BLYP run on tetragonal CaMnSe2 [#141] (remark: doubtful: it includes the strain energy of another functional's geometry) finished: formation energy from the elements = -1.2 eV per atom